Formula & Case & Theory & Remark & Result \\
\hline
Si(CH3)2(OC(CF3)(CHC(CF3)(O))) adsorbed on Ir(111) & - & rev-vdW-DF2 & - & net Bader charge of the adsorbate -0.16 e; adsorption-induced work function change at a coverage of one adsorbate per 1.61 nm² -0.05 eV; top harmonic vibrational frequency of the adsorbed species 3018 1/cm \\
one iron atom on free-standing graphene with a six-atom hole (one ring) whose 6 rim atoms each carry one fluorine atom & - & RPBE on r2SCAN+rVV10 geometries & the same calculation in r2SCAN+rVV10 missed its lab check; a lower state that displaces an atom of the sheet isn't counted & binding energy at the most stable site, relative to the free atom (positive = bound) 0.25 eV; most favorable site energy, adatom on the perfect sheet as reference -0.27 eV \\
otherwise H-terminated Si(001)-(2×1) with nonrebonded SB steps & reaction SiH3CH3(g) → SiH3* + CH3* (dissociative adsorption) at two neighbouring atoms of a step's edge (bare Si and bare Si), surface supercell of 4.73 nm² & RPBE//r2SCAN+rVV10 & r2SCAN+rVV10 missed its lab check on barriers; a spin crossing wasn't calculated & activation barrier relative to the adsorbed state 1.50 eV; ΔE$_{TS}$ with reactants at infinite separation as reference 1.73 eV; barrier for the reverse reaction 3.15 eV; ΔE‡_overall, largest rise from any state to a subsequent one 1.73 eV \\
gas-phase reaction GaMe2(StBu) → GaMe2(SH) + Me2C=CH2 & - & transition-state theory on CCSD(T)//PBE0-D3(BJ) & not checked against measurements & common logarithm of the unimolecular rate coefficient in the high-pressure limit (s⁻¹), 200 °C -12.8; common logarithm of the unimolecular rate coefficient in the high-pressure limit (s⁻¹), 300 °C -8.0; common logarithm of the unimolecular rate coefficient in the high-pressure limit (s⁻¹), 400 °C -4.6 \\
La$_2$O$_3$ in non-crystalline form & one H2O molecule, most stable site in a single supercell, center 2.48 Å from the nearest unperturbed host atom, shortest guest–host distance d(H–O) = 1.47 Å & rev-vdW-DF2 on r2SCAN+rVV10 geometries & not checked against measurements; a learned potential made the glass; for the intact gas, which may also react with the glass; a structure isn't fully relaxed & solution energy (relative to the free gas, negative if bound) -1.11 eV \\
clean Cu(111) & HfCl4 adsorbed on a full inhibitor layer of (dimethylamino)dimethyl(octyl)silane (bound by SiMe2(nOct)(NMe2) → SiC12H28N* + ½ H2; 1.3 per nm²), less one molecule per cell,, 1.48 nm² periodic slab, gas held at 10 Pa & transition-state theory on optB88-vdW//r2SCAN+rVV10 & not checked against measurements; with estimated vibrations & log10 θ$_{mol}$,eq (fractional, non-reactive) at 250 °C -0.4 \\
gas-phase reaction HfCp2Me2 + H2O → HfCpMe2(OH) + CpH & - & PBE0-D3(BJ) & not checked against measurements; the barrier from the reactants' complex may be much higher & single-step enthalpy of the transition state relative to separated reactants at 298 K 81.6 kJ mol⁻¹; ΔS‡ (298 K, 1 bar), one step, relative to separated reactants -142 J/(mol K) \\
β-Si$_3$N$_4$(0001) with 6.0 OH/nm² and 6.0 NH/nm² & reaction [C4H12NSi]* + Ru(tmm)(CO)3 → [C4H12NSi]Ru(tmm)(CO)2* + CO (Ru(tmm)(CO)3 = tricarbonyl(trimethylenemethane)ruthenium) at a full inhibitor layer of bis(dimethylamino)dimethylsilane (bound by SiMe2(NMe2)2 + H* → SiC4H12N* + C2H7N; 2.0 per nm²), 1.50 nm² periodic slab, gas held at 10 Pa & transition-state theory on rev-vdW-DF2//r2SCAN+rVV10 & not checked against measurements; the slab has a lower form; with estimated vibrations & Arrhenius activation energy for desorption of the gaseous product at 250 °C 0.12 eV; log10(k$_{des}$/s⁻¹) of the gaseous product at 250 °C 13.0 \\